First-principles data

According to r2SCAN+rVV10, LiGeBr₃ in R3̄ has a mass density of 4.07 g/cc, an energy relative to competing phases of 35 meV per atom and a cohesion energy of 3.02 eV/atom. According to r2SCAN+U, MnPtI6 in P312 has a mass density of 5.31 g/cc. According to r2SCAN+U, rock-salt MnO in Fm-3m has a mass density of 5.38 g/cc and an energy relative to competing phases of -104 meV per atom. Measurements on MnO (Fm-3m) find a density of 5.37 g/cm³ (cubic, 298 K). According to r2SCAN+rVV10, HgCaBr₄ in C2/m has a mass density of 5.05 g/cc, an energy relative to competing phases of 21 meV per atom and a cohesion energy of 2.88 eV/atom. According to r2SCAN meta-GGA, caesium hexafluoroplatinate(IV) in P3̄m1 has a mass density of 5.67 g/cc, an energy relative to competing phases of -70 meV per atom and a cohesion energy of 3.77 eV/atom. At the r2SCAN+rVV10 level, NaGeI₃ in R3c shows a mass density of 4.27 g/cc and a cohesion energy of 2.64 eV/atom. According to r2SCAN+rVV10, Ta₂B₂O₁₁C₂ in Cm has a mass density of 3.31 g/cc, an energy relative to competing phases of 173 meV per atom and a cohesion energy of 6.78 eV/atom. According to r2SCAN meta-GGA, 15R-zinc(II) sulfide in R3m has a mass density of 4.13 g/cc, an energy relative to competing phases of -598 meV per atom and a cohesion energy of 3.19 eV/atom. Experimentally, ZnS (phase not stated) has a cohesive energy of 3.18 eV per atom (heats of formation). Experimentally, ZnS (α, wurtzite, P63mc) has a density of 4.08 g/cm³. At the r2SCAN+rVV10 level, NbLaSrO₄ in I4mm shows a mass density of 6.24 g/cc, an energy relative to competing phases of 172 meV per atom, a cohesion energy of 6.55 eV/atom and a DOS(EF) of 0.22 per eV per atom. According to r2SCAN+rVV10, Pt2GaAl3 in P-4m2 has a mass density of 8.77 g/cc, an energy relative to competing phases of 22 meV per atom, a cohesion energy of 5.27 eV/atom and a DOS(EF) of 0.37 per eV per atom. According to DFT (PBEsol), AuLi₂Te in Fm3̄m has a mass density of 7.97 g/cc and a DOS(EF) of 0.26 per eV per atom. According to r2SCAN meta-GGA, In₃Tl₃Sr₂ in P6̄m2 has a mass density of 7.96 g/cc, an energy relative to competing phases of 67 meV per atom, a cohesion energy of 2.50 eV/atom and a DOS(EF) of 0.57 per eV per atom. At the r2SCAN meta-GGA level, In₄Y₂O₉ in P3̄ shows a mass density of 6.48 g/cc and a cohesion energy of 5.37 eV/atom. According to r2SCAN+rVV10, NH4BF4 in F-43m has a mass density of 1.49 g/cc, an energy relative to competing phases of 90 meV per atom and a cohesion energy of 4.22 eV/atom. Measurements on NH4BF4 (orthorhombic, Pnma) find a density of 1.871 g/cm³ (288 K). At the r2SCAN+rVV10 level, KAg2PS4 in I-42m shows a mass density of 3.89 g/cc, an energy relative to competing phases of -22 meV per atom and a cohesion energy of 3.48 eV/atom. At the DFT (PBEsol) level, NaYC₂N₄ in R3̄m shows a mass density of 2.81 g/cc. At the r2SCAN meta-GGA level, lead difluoride in Amm2 shows a mass density of 8.56 g/cc and a cohesion energy of 4.07 eV/atom. When PbF2 (phase not stated) is measured, the density is 8.445 g/cm³ (298 K) and the cohesive energy is 3.51 eV per atom (heats of formation). At the r2SCAN meta-GGA level, wurtzite-stannite MgCu₂SiSe₄ shows a mass density of 4.68 g/cc, an energy relative to competing phases of 11 meV per atom and a cohesion energy of 3.68 eV/atom. Experimentally, MgCu2SiSe4 (Pmn21) has a density of 4.676 g/cm³ (orthorhombic, single crystal, calculated from X-ray cell). According to r2SCAN+rVV10, tin monotelluride in Cmcm has a mass density of 6.46 g/cc, an energy relative to competing phases of 26 meV per atom, a cohesion energy of 3.24 eV/atom and a DOS(EF) of 0.01 per eV per atom. In the lab, SnTe (Fm-3m) shows a density of 6.48 g/cm³ and a cohesive energy of 568 kJ/mol (heats of formation). According to r2SCAN+D4, beta-cuprous iodide in P3̄m1 (no spin) has a mass density of 5.96 g/cc. As measured, CuI (F-43m) has a density of 5.6 g/cm³. According to r2SCAN+rVV10, α-germanium(II) selenide in Pnma has a mass density of 5.32 g/cc, an energy relative to competing phases of 29 meV per atom and a cohesion energy of 3.59 eV/atom. When GeSe (Pnma) is measured, the density is 5.6 g/cm³ (orthorhombic, 298 K) and the cohesive energy is 642 kJ/mol (heats of formation). According to r2SCAN+rVV10, Cs₂Br₅F in P4mm has a mass density of 3.64 g/cc and a cohesion energy of 2.47 eV/atom. According to r2SCAN+rVV10, Bi₂Th in P4/nmm has a mass density of 11.34 g/cc, an energy relative to competing phases of -56 meV per atom, a cohesion energy of 4.51 eV/atom and a DOS(EF) of 0.35 per eV per atom. At the r2SCAN+rVV10 level, Na2SnO2 in P21/c shows a mass density of 4.08 g/cc, an energy relative to competing phases of 26 meV per atom and a cohesion energy of 3.90 eV/atom. According to r2SCAN meta-GGA, BeCuLi₂ in F4̄3m has a mass density of 3.09 g/cc, a cohesion energy of 2.60 eV/atom and a DOS(EF) of 0.341 per eV per atom. According to r2SCAN meta-GGA, SnInTe₂ in I4₁/amd has a mass density of 6.50 g/cc, a cohesion energy of 2.86 eV/atom and a DOS(EF) of 0.40 per eV per atom. According to r2SCAN+rVV10, Ta₂Ba₃RaO₉ in P6₃/m has a mass density of 7.18 g/cc, an energy relative to competing phases of -6 meV per atom and a cohesion energy of 6.64 eV/atom. At the r2SCAN meta-GGA level, stibiotantalite (TaSbO₄) shows a mass density of 7.49 g/cc, an energy relative to competing phases of -35 meV per atom and a cohesion energy of 6.07 eV/atom. In the lab, TaSbO4 (Pna21) shows a density of 7.53 g/cm³ (stibiotantalite, calculated from X-ray cell). At the DFT (PBEsol) level, skutterudite Os₄CeP₁₂ shows a mass density of 8.11 g/cc. At the r2SCAN+D4 level, AlSbI₅ in C2 shows a mass density of 4.12 g/cc and an energy relative to competing phases of 25 meV per atom. According to r2SCAN meta-GGA, AlGaLi in I4mm has a mass density of 3.51 g/cc, a cohesion energy of 2.81 eV/atom and a DOS(EF) of 0.20 per eV per atom. According to r2SCAN meta-GGA, CuBiCs₂Br₆ in Cm has a mass density of 4.71 g/cc and a cohesion energy of 2.82 eV/atom.